r2SCAN+U gives Mn3TiO6 (space group R3) a mass per unit volume of 4.84 g cm⁻³ and an energy relative to competing phases of 24 meV per atom.